DFT-r2SCAN run on intermetallic Ag2Zn2Al (C2/c) (remark: metallic, and in good metals electrons carry most of the heat) finished: ratio of bulk modulus to shear modulus = 2.42, vl = 4.50 km s⁻¹, transverse sound velocity = 2.32 km s⁻¹, mean sound velocity vm = 2.60 km s⁻¹, Debye temperature TD = 310 K, minimum phonon thermal conductivity = 0.82 W/(m·K)
DFT-r2SCAN run on RuP3 (P-1) finished: ratio of bulk modulus to shear modulus = 1.32, vl = 8.05 km s⁻¹, transverse sound velocity = 4.94 km s⁻¹, mean sound velocity vm = 5.45 km s⁻¹, Debye temperature TD = 654 K, minimum phonon thermal conductivity = 1.6 W/(m·K)
DFT-r2SCAN run on intermetallic Hf4Rh5Ir (C2/m) (remark: metallic, and in good metals electrons carry most of the heat) finished: ratio of bulk modulus to shear modulus = 2.70, vl = 4.69 km s⁻¹, transverse sound velocity = 2.34 km s⁻¹, mean sound velocity vm = 2.62 km s⁻¹, Debye temperature TD = 307 K, minimum phonon thermal conductivity = 0.81 W/(m·K)
DFT-r2SCAN run on vanadium molybdenum boride (V3Mo3B4) (Amm2) (remark: metallic, and in good metals electrons carry most of the heat) finished: ratio of bulk modulus to shear modulus = 1.41, vl = 8.73 km s⁻¹, transverse sound velocity = 5.27 km s⁻¹, mean sound velocity vm = 5.83 km s⁻¹, Debye temperature TD = 791 K, minimum phonon thermal conductivity = 2.2 W/(m·K)
DFT-r2SCAN run on CuRu2(P2O7)2 (P-1) finished: ratio of bulk modulus to shear modulus = 1.80, vl = 5.77 km s⁻¹, transverse sound velocity = 3.26 km s⁻¹, mean sound velocity vm = 3.63 km s⁻¹, Debye temperature TD = 471 K, minimum phonon thermal conductivity = 1.3 W/(m·K)
DFT-r2SCAN run on Sr2ScCrAsO3 (P4/nmm) (remark: metallic, and in good metals electrons carry most of the heat) finished: ratio of bulk modulus to shear modulus = 1.78, vl = 5.62 km s⁻¹, transverse sound velocity = 3.18 km s⁻¹, mean sound velocity vm = 3.54 km s⁻¹, Debye temperature TD = 413 K, minimum phonon thermal conductivity = 1.0 W/(m·K)
DFT-r2SCAN run on scandium cobalt silicide (Sc2CoSi2) (C2/m) (remark: metallic, and in good metals electrons carry most of the heat) finished: ratio of bulk modulus to shear modulus = 1.44, vl = 7.42 km s⁻¹, transverse sound velocity = 4.46 km s⁻¹, mean sound velocity vm = 4.93 km s⁻¹, Debye temperature TD = 582 K, minimum phonon thermal conductivity = 1.4 W/(m·K)
DFT-r2SCAN run on intermetallic ErNi2Al3 (P6/mmm) (remark: metallic, and in good metals electrons carry most of the heat) finished: ratio of bulk modulus to shear modulus = 1.57, vl = 5.97 km s⁻¹, transverse sound velocity = 3.51 km s⁻¹, mean sound velocity vm = 3.89 km s⁻¹, Debye temperature TD = 465 K, minimum phonon thermal conductivity = 1.2 W/(m·K)
DFT-r2SCAN run on intermetallic Ca4ZrPd5 (P4/mmm) (remark: metallic, and in good metals electrons carry most of the heat) finished: ratio of bulk modulus to shear modulus = 2.53, vl = 4.18 km s⁻¹, transverse sound velocity = 2.12 km s⁻¹, mean sound velocity vm = 2.38 km s⁻¹, Debye temperature TD = 257 K, minimum phonon thermal conductivity = 0.61 W/(m·K)
DFT-r2SCAN run on intermetallic W8Mo (I4/mmm) (remark: metallic, and in good metals electrons carry most of the heat) finished: ratio of bulk modulus to shear modulus = 2.00, vl = 5.37 km s⁻¹, transverse sound velocity = 2.94 km s⁻¹, mean sound velocity vm = 3.28 km s⁻¹, Debye temperature TD = 388 K, minimum phonon thermal conductivity = 0.99 W/(m·K)
DFT-r2SCAN run on calcium nickel gallium phosphide (Ca2Ni4GaP3) (P-4m2) (remark: metallic, and in good metals electrons carry most of the heat) finished: ratio of bulk modulus to shear modulus = 2.12, vl = 6.11 km s⁻¹, transverse sound velocity = 3.29 km s⁻¹, mean sound velocity vm = 3.67 km s⁻¹, Debye temperature TD = 448 K, minimum phonon thermal conductivity = 1.2 W/(m·K)
DFT-r2SCAN run on Sc4As3Te (P63/mmc) (remark: metallic, and in good metals electrons carry most of the heat) finished: ratio of bulk modulus to shear modulus = 1.49, vl = 5.63 km s⁻¹, transverse sound velocity = 3.35 km s⁻¹, mean sound velocity vm = 3.71 km s⁻¹, Debye temperature TD = 396 K, minimum phonon thermal conductivity = 0.88 W/(m·K)